First-principles data

DFT (PBEsol) gives monoclinic NiAu₅In₄ in C2/m, No. 12 a bulk modulus B of 104 GPa.